Computed values

FeIn2Te4 (No. 8) by r2SCAN+rVV10 (remark: the magnetic order is undecided) -> magnetic moment 0.2 μB/atom
TaVC2 (R-3m) by r2SCAN -> magnetic moment 0.0 μB/atom
Ag3V4O12 (No. 5) by r2SCAN -> magnetic moment 0.1 μB/atom
LiZnGe3 (No. 26) by r2SCAN -> magnetic moment 0.0 μB/atom
Tl2ZnSnTe4 (No. 121) by r2SCAN+rVV10 -> ΔEf -0.4 eV atom⁻¹
Ti3RuGa2Ge3 (No. 47) by r2SCAN -> density ρ 6.87 g/cm3, E_compound − E_competing phases 260 meV atom⁻¹, atomization energy per atom 4.52 eV atom⁻¹, D(EF) 0.57 per eV per atom
Ir5Bi (No. 2) by r2SCAN -> ΔEf 0.0 eV atom⁻¹
Zr3MoN6 (Cmc21) by PET-MAD, harmonic, on a structure that the potential relaxed and DFT didn't -> frequency of the softest zone-centre optic mode with a machine-learning interatomic potential (negative when imaginary) 104 1/cm, ω_max(Γ) (MLIP, no LO-TO splitting) 932 1/cm, minimum phonon frequency over cell-doubling q-points with a machine-learned interatomic potential (negative values denote imaginary frequencies) 76 1/cm, most negative phonon frequency (MLIP, 0 if no imaginary modes) 0 1/cm, maximum phonon frequency (machine-learning potential) 940 1/cm, first moment of the normalised phonon DOS from a machine-learned potential 402 1/cm